ordered Ta0.75Nb0.25 (No. 225), Li_Ta defect (next to 4 Nb and 4 Ta), 1 out of 24 by PBEsol -> substitution energy 1.49 eV